DFT results

Al3Rh7 in #12 was studied in r²SCAN, where its mean Bader basin volume (Rh) equals 17.3 Å³ and its mean Bader basin volume (Al) equals 5.0 Å³. Within r²SCAN, ZnAu2Zr3 in #123 is found to have a resistivity times mean free path along worst axis of 83.3 ×10⁻¹⁶ Ω m².